SnS-type phase of monolayer SnS, in a form with the polar displacement along the diagonal, on its own relaxed lattice; r²SCAN (remark: not checked against measurements); energy relative to the polar form: 43.77 meV per 4-atom cell